Computed values

Compound & Space group & Functional & Result \\
\hline
Zr3Co8Ni & R3m & r2SCAN & number of electrons in occupied 4d states per Zr atom 3.2; DOS-weighted average of E − EF over occupied Zr 4d states -2.71 eV; number of electrons in occupied 3d states per Co atom 7.8; DOS-weighted average of E − EF over occupied Co 3d states -2.66 eV; number of electrons in occupied 3d states per Ni atom 8.8; DOS-weighted average of E − EF over occupied Ni 3d states -1.74 eV \\
cubic MgIrZn2 & Fm-3m, No. 225 & r2SCAN & Fermi-level DOS projected onto Ir 5d orbitals (per eV per Ir atom) 0.55; Fermi-level DOS projected onto Zn 3d orbitals (per eV per Zn atom) 0.009 \\
triclinic Mn5(HAsO4)2(AsO4)2·10H2O & P-1, No. 2 & r2SCAN+U & magnetic polarization J 0.10 T \\
trigonal KCdNpBr6 & P-31c, No. 163 & r2SCAN+U & net magnetic moment μ 0.44 μB/atom \\
tetragonal GdTc2P2 & I4/mmm, No. 139 & r2SCAN & magnitude of the Tc quadrupole coupling constant 24.5 MHz; highest pure quadrupole resonance frequency of technetium 4.09 MHz; Vzz at the P nucleus 4.95 ×10²¹ V/m²; (Vxx − Vyy)/Vzz at the P site 0.00 \\
triclinic VNICl3 & P-1, No. 2 & r2SCAN+U+rVV10 & minimum V–N interatomic distance 1.62 Å; minimum N–I interatomic distance 1.97 Å; minimum V–Cl interatomic distance 2.25 Å \\
rhombohedral La2AuAl6Ge4 & R-3m, No. 166 & r2SCAN & cell volume per atom 21.4 Å3/atom \\
hexagonal K3Sr3AlP4 & P6_3mc, No. 186 & r2SCAN+rVV10 & density-of-states mass of conduction electrons 0.36 m_0; effective DOS Nc (T = 300 K) 5.5e+18 cm⁻³; energy offset of the second conduction band from the first 0.75 eV; effective mass of holes 0.95 m_0; DOS effective mass m*_DOS (holes) 1.5 m_0; hole effective density of states (Nv) at 300 K 4.7e+19 cm⁻³ \\
orthorhombic Sr5Ge4 & Pnma, No. 62 & r2SCAN & magnetic polarization J 0.066 T; spin polarization P at the Fermi energy -10 % \\
Ti4NbCo3 & Pmmm & r2SCAN & average interband ε₂ between 800 and 2500 nm 36 \\
Au8InGa2 & C2/m & r2SCAN & small-sphere absorption in water over the 400–700 nm range 15 μm²/μm³; small-sphere absorption in water over the 700–1350 nm range 3.0 μm²/μm³ \\
hexagonal PdPtAg2 & P6_3/mmc, No. 194 & r2SCAN & reflectance at 450 nm 52 %; reflectance at 550 nm 58 %; reflectance at 633 nm 63 %; reflectance at 650 nm 64 % \\